Simulation summary

Formula & Case & Functional & Remark & Result \\
\hline
gaseous Nb(SH) & name: (sulfanyl)niobium & ωB97M-V//ωB97X-D3(BJ) & the triplet is spin-contaminated, so the true gap may differ much & triplet–quintet electronic energy gap, E(triplet) − E(quintet) 0.52 eV \\
lone P ad-atom on Cu(111) & - & r2SCAN+rVV10 & this method missed its lab check on barriers & lowest hopping diffusion barrier 0.074 eV \\